Computed values

The reaction GaCl3(g) + H* → GaCl2* + HCl(g) (exchange with a surface group; the two bonds swap partners) at a surface Ge atom next to Si on H-covered Si(001)-2×1 (2.36 nm² cell) was studied in transition-state theory on ωB97M-V//r2SCAN+rVV10 (remark: not checked against measurements), where its log10(rate/s⁻¹) per free site from the gas at 1 Torr, 400 °C equals -2.8, its log10(rate/s⁻¹) per free site from the gas at 1 Torr, 600 °C equals -1.5, its log10(rate/s⁻¹) per free site from the gas at 1 Torr, 800 °C equals -0.7, its log10(rate/s⁻¹) per free site from the gas at 1 Torr, 1000 °C equals -0.1, its log10 of the surface reaction rate constant in s⁻¹, starting from the adsorbed state, at 400 °C equals 3.5 and its log10 of the surface reaction rate constant in s⁻¹, starting from the adsorbed state, at 600 °C equals 5.7.
Within transition-state theory on ωB97M-V//r2SCAN+rVV10, the reaction H2(g) + CH3* → H* + CH4(g) (exchange with a surface group; the molecule's H atom bonds to the surface group's C atom, and the rest of the molecule stays on the surface) at a surface Ga atom on otherwise clean GaAs(110) surface (H* on an As next to the site, 1.35 nm² cell) (remark: not checked against measurements) is found to have a log10(rate/s⁻¹) per free site from the gas at 1 Torr, 400 °C of -8.5, a log10(rate/s⁻¹) per free site from the gas at 1 Torr, 550 °C of -6.3 and a log10(rate/s⁻¹) per free site from the gas at 1 Torr, 700 °C of -4.8.
The etch step (*Ge)2(*GeBr)GeBr + HBr(g) → (*Ge)2GeBr2 + *GeHBr (HBr breaking the Ge-Ge dimer bond) on Br-Ge(100) surface (2×1, 1 Br on each dimer atom) (computational cell spanning 1.28 nm² in the surface plane) was studied in transition-state theory on HSE06-D3(BJ)//r2SCAN+rVV10 with a ωB97M-V cluster correction (remark: r2SCAN+rVV10 missed its lab check on barriers), where its log10(r/s⁻¹) for barrier crossing per vacant site from the gas at 1 Torr and 25 °C equals -29.0, its log10(r/s⁻¹) for barrier crossing per vacant site from the gas at 1 Torr and 250 °C equals -15.3, its log10(r/s⁻¹) for barrier crossing per vacant site from the gas at 1 Torr and 600 °C equals -7.9, its log10 k (k in s⁻¹, reaction from the adsorbed state, 25 °C) equals -23.4 and its log10 k (k in s⁻¹, reaction from the adsorbed state, 250 °C) equals -8.6.
The etch step H2O2(g) → H2O (near the surface, with no covalent bond to it) + O (on its neighbour Si and the site's own Si), with the surface's Si-Si (the named bond) parted (the first reaction of H2O2 near the Si-Si back bond of (*Si)3SiF) on mono-H-terminated Si(111), one H per top-layer Si (simulation cell with a 1.15 nm² cross-section parallel to the surface) was studied in transition-state theory on r2SCAN+rVV10 (remark: this method missed its lab check on barriers; another bond may react more easily), where its log10(rate/s⁻¹) per free site, from the gas at 1 Torr and 25 °C equals -5.5, its log10(rate/s⁻¹) per free site, from the gas at 1 Torr and 250 °C equals -2.4, its log10(rate/s⁻¹) per free site, from the gas at 1 Torr and 600 °C equals -0.6, its log10 of the surface reaction rate constant in s⁻¹ at 25 °C, from the adsorbed state equals 0.7, its log10 of the surface reaction rate constant in s⁻¹ at 250 °C, from the adsorbed state equals 5.4 and its log10 of the surface reaction rate constant in s⁻¹ at 600 °C, from the adsorbed state equals 7.9.
The reaction H2(g) + Cl* → H* + HCl(g) (exchange with a surface group; the two bonds swap partners) at a surface Si atom on chlorine-covered silicon (001)-2×1 surface with a single subsurface carbon atom immediately under the reacting site (cell cross-section 2.36 nm² parallel to the surface) was studied in transition-state theory on rev-vdW-DF2//r2SCAN+rVV10 (remark: not checked against measurements), where its log10(rate/s⁻¹) per free site from the gas at 1 Torr, 400 °C equals -10.0, its log10(rate/s⁻¹) per free site from the gas at 1 Torr, 600 °C equals -6.8, its log10(rate/s⁻¹) per free site from the gas at 1 Torr, 800 °C equals -4.7 and its log10(rate/s⁻¹) per free site from the gas at 1 Torr, 1000 °C equals -3.3.
The reaction O-SiMe3* + SiCl4 → O-SiCl3* + SiMe3Cl (inhibitor's displacement; following O-H* + SiMe3(NMe2) → O-SiMe3* + HNMe2; the grafted Si is bonded to one O of the surface) on α-cristobalite SiO2(101) with 4.9 single silanols per nm² (1.63 nm² cell) was studied in transition-state theory on RPBE//r2SCAN+rVV10 (remark: not checked against measurements), where its log10(rate/s⁻¹) per free site from the gas at 1 Torr, 100 °C equals -57.4, its log10(rate/s⁻¹) per free site from the gas at 1 Torr, 200 °C equals -45.4, its log10(rate/s⁻¹) per free site from the gas at 1 Torr, 300 °C equals -37.6 and its log10(rate/s⁻¹) per free site from the gas at 1 Torr, 400 °C equals -32.0.
The etch step (*N)2(*NH)Si(NH2) + HF(g) → (*N)2SiF(NH2)···*NH2 (HF adding across the Si-N back bond (to *NH), with a neighbouring group of the surface as the proton's relay) on β-Si3N4(0001) with 6.0 × 10^14 cm⁻² NH2 and 6.0 × 10^14 cm⁻² NH (simulation cell with a 1.50 nm² cross-section parallel to the surface) was studied in transition-state theory on ωB97M-V//r2SCAN+rVV10 (remark: r2SCAN+rVV10 missed its lab check on barriers), where its log10(rate/s⁻¹) per free site, from the gas at 1 Torr and 250 °C equals -4.6, its log10(rate/s⁻¹) per free site, from the gas at 1 Torr and 600 °C equals -1.9, its log10 of the surface reaction rate constant in s⁻¹ at 25 °C, from the adsorbed state equals -10.4, its log10 of the surface reaction rate constant in s⁻¹ at 250 °C, from the adsorbed state equals -0.6 and its log10 of the surface reaction rate constant in s⁻¹ at 600 °C, from the adsorbed state equals 4.6.
Within transition-state theory on HSE06-D3(BJ)//r2SCAN+rVV10, the ligand transfer F* + HI → I* + HF, which hands I to a top Zr atom (originally bonded to 5 F and 3 O) on F-covered monoclinic ZrO2(-111), 18.0 F atoms/nm² (simulation cell with a 1.33 nm² cross-section parallel to the surface) (remark: r2SCAN+rVV10 missed its lab check on barriers; a lower path may exist; the starting site has a lower form; the surface is metastable, as it has a lower form) is found to have a log10(rate/s⁻¹) per free site, from the gas at 1 Torr and 150 °C of -4.1, a log10(rate/s⁻¹) per free site, from the gas at 1 Torr and 250 °C of -2.8, a log10(rate/s⁻¹) per free site, from the gas at 1 Torr and 350 °C of -1.9, a log10 of the surface reaction rate constant in s⁻¹ at 150 °C, from the adsorbed state of 0.6, a log10 of the surface reaction rate constant in s⁻¹ at 250 °C, from the adsorbed state of 2.8 and a log10 of the surface reaction rate constant in s⁻¹ at 350 °C, from the adsorbed state of 4.3.
Within transition-state theory on ωB97M-V//r2SCAN+rVV10, the etch step CH3F(g) → CH3 (on 1 O) + F (on 1 Hf) (CH3F breaking its C-F bond) on bare a-HfO2 slab (simulation cell with a 1.19 nm² cross-section parallel to the surface) (remark: not checked against measurements; one patch of a glass that a learned potential made) is found to have a log10(rate/s⁻¹) per free site, from the gas at 1 Torr and 250 °C of 0.8, a log10(rate/s⁻¹) per free site, from the gas at 1 Torr and 600 °C of 1.3, a log10 of the surface reaction rate constant in s⁻¹ at 25 °C, from the adsorbed state of -6.1, a log10 of the surface reaction rate constant in s⁻¹ at 250 °C, from the adsorbed state of 1.7 and a log10 of the surface reaction rate constant in s⁻¹ at 600 °C, from the adsorbed state of 6.0.